Simulation summary

WS2/Mo0.25W0.75Te2 vdW heterojunction | r²SCAN+rVV10 with HSE06 band edges | conduction-band offset (WS2 minus Mo0.25W0.75Te2) -0.174 eV
KTaO3/SrHf0.25Ti0.75O3 on KTaO3(001) | a dielectric-dependent hybrid + spin-orbit coupling (remark: this method failed a lab check: barrier for electrons) | conduction-band offset (SrHf0.25Ti0.75O3 minus KTaO3) 0.042 eV
AgCoO2 (10-10) (P6_3/mmc) grown on InGaP2 (100) (P-4m2) [zincblende (110)] | r²SCAN+rVV10 | ideal work of separation 1.02 J m⁻² | minimum atom–atom distance between film and substrate 1.94 angstrom | interface dipole -0.01 eV
amorphous In2Ti2O7 on GaN | dielectric-dependent PBE0 (remark: a learned potential made the glass) | calculated Eg (insulator) 4.403 eV
Mo(110) on CaF2(110) (fluorite structure) | r²SCAN+rVV10 with HSE06 band edges | n-type Schottky barrier 3.45 eV
TaSe3 in bilayer form | r²SCAN+rVV10 (remark: this method failed a lab check: work of separation) | W_sep 0.38 J m⁻²
V6C5 (0001) (P3_112) grown on CaB2O4 (101) (Pbcn) | r²SCAN+rVV10 | minimum atom–atom distance between film and substrate 1.41 angstrom | interface dipole 1.34 eV
Cmcm Pd3Te2(110) on P-3m1 La2O3(0001) | r²SCAN+rVV10 (remark: this method failed a lab check: work of separation) | ideal work of separation 0.83 J m⁻²
HoTe (100) (Fm-3m)/As2Te3 (001) (C2/m) interface | r²SCAN+rVV10 with HSE06 band edges (remark: this method failed a lab check: a barrier's change between two metals on one substrate; 4f levels left out) | n-type Schottky barrier -0.15 eV | p-type Schottky barrier 0.81 eV
Ir2P (100) (Fm-3m) grown on BaSrTi2O6 (110) (I4mm) [perovskite (100)] | r²SCAN+rVV10 (remark: this method failed a lab check: work of separation) | ideal work of separation 3.24 J m⁻²
a-HfO2 with an Al metal gate | r2SCAN (remark: a learned potential made the glass) | vacuum WF of the gate electrode with the dielectric removed 4.148 eV | work of separation with slabs frozen at the interface geometry 2.014 J m⁻²
a-Al2O3 with a largely disordered CuNb metal gate, interfacial oxygen 7 nm⁻² | r2SCAN (remark: a learned potential made the glass; this method failed its lab check) | effective gate work function φm,eff 4.704 eV
crystalline ScTaN2 on amorphous HfO2 with 7 O/nm² between them | r2SCAN (remark: a learned potential made the glass) | vacuum WF of the gate electrode with the dielectric removed 4.713 eV
Tl (0001)–YAlO3 (001) interface | r²SCAN+rVV10 | equilibrium interfacial distance d0 2.46 angstrom
film of NaInS2 (10-11) (R-3m) on Y2O3 (110) (Ia-3) | r²SCAN+rVV10 with HSE06 band edges | valence-band offset (NaInS2 minus Y2O3) 0.52 eV | conduction-band offset (NaInS2 minus Y2O3) -2.35 eV
Tl (10-10) (P6_3/mmc) grown on Cu2WS4 (001) (I-42m) | r²SCAN+rVV10 (remark: this method failed a lab check: work of separation) | ideal work of separation 0.39 J m⁻²